Calculations on the gas-phase dissociative electron attachment e⁻ + InMeBr2 → InBr2⁻ + CH3 with r2SCAN-D4//ωB97X-D3(BJ) (remark: not checked against measurements) yield a thermochemical threshold energy at 0 K of -0.87 eV.

With r2SCAN-D4//ωB97X-D3(BJ), we obtain for the gas-phase ion-pair formation e⁻ + ZnCl(StBu) → Zn(StBu)⁺ + Cl⁻ + e⁻ (remark: not checked against measurements) a thermochemical threshold energy at 0 K of 8.50 eV.

With r2SCAN-D4//ωB97X-D3(BJ), we obtain for the gas-phase dissociative ionization e⁻ + GeCl3(OAc) → GeCl2(OAc)⁺ + Cl + 2 e⁻ (remark: not checked against measurements) a thermochemical threshold energy at 0 K of 10.92 eV.

With r2SCAN-D4//ωB97X-D3(BJ), we obtain for the gas-phase ion-pair formation e⁻ + SiF(OEt) → SiF⁻ + OEt⁺ (rearranged) + e⁻ (remark: not checked against measurements) a thermochemical threshold energy at 0 K of 10.13 eV.

Calculations on the gas-phase dissociative ionization e⁻ + RuCpMe → RuMe + Cp⁺ + 2 e⁻ with r2SCAN-D4//ωB97X-D3(BJ) (remark: not checked against measurements) yield a thermochemical threshold energy at 0 K of 11.99 eV.

Calculations on dissociative electron capture by gaseous SiOCl to give SiCl⁻ and atomic oxygen with PBE0-D3(BJ)//ωB97X-D3(BJ) (remark: not checked against measurements) yield a thermochemical threshold energy at 0 K of 4.18 eV.

With r2SCAN-D4//ωB97X-D3(BJ), we obtain for the gas-phase dissociative electron attachment e⁻ + PO(OH) → P(OH)⁻ + O (remark: not checked against measurements) a thermochemical threshold energy at 0 K of 6.45 eV.

Calculations on the gas-phase dissociative electron attachment e⁻ + V(SH)3 → V(SH)2⁻ + SH with r2SCAN-D4//ωB97X-D3(BJ) (remark: not checked against measurements) yield a thermochemical threshold energy at 0 K of 1.49 eV.

With PBE0-D3(BJ)//ωB97X-D3(BJ), we obtain for the electron-induced dipolar dissociation of gaseous CH3CHFCH3 into CH3CHF⁺ and CH3⁻ (parent molecule: 2-fluoropropane) (remark: not checked against measurements) a thermochemical threshold energy at 0 K of 11.73 eV.

Calculations on the gas-phase dissociative electron attachment e⁻ + Nb(NtBu)Cl3 → NbCl3⁻ + NtBu with B2GP-PLYP-D3(BJ)//ωB97X-D3(BJ) (remark: not checked against measurements) yield a thermochemical threshold energy at 0 K of 4.08 eV.

Calculations on the gas-phase dissociative ionization e⁻ + Ta(iPr)Cl4 → TaCl4 + iPr⁺ + 2 e⁻ with ωB97M-V//ωB97X-D3(BJ) (remark: not checked against measurements) yield a thermochemical threshold energy at 0 K of 9.26 eV.

Calculations on the gas-phase ion-pair dissociation e⁻ + TaCl<sub>4</sub>(O<sub>2</sub>CH) → TaCl<sub>3</sub>(O<sub>2</sub>CH)⁺ + Cl⁻ + e⁻ with r2SCAN-D4//ωB97X-D3(BJ) (remark: not checked against measurements) yield a thermochemical threshold energy at 0 K of 7.33 eV.